First-principles data

Formula, Symmetry, System, Theory, Smallest-magnitude principal component of the carbon-13 HFC tensor [MHz], Principal ¹³C hyperfine coupling constant of intermediate magnitude [MHz], ¹³C hyperfine principal value Azz (largest in magnitude) [MHz], Core-polarization contribution to the ¹³C isotropic hyperfine coupling constant [MHz]
C, Fd-3m, "Li on C's site, charge -2, spin 1/2, about C3v symmetry, nucleus: C with 4 C at 1.49 to 1.55 Å, 1.49 Å from the atom with the most spin, mean of 3 alike", DFT-HSE06, -11.9, -15.7, -16.4, 1.54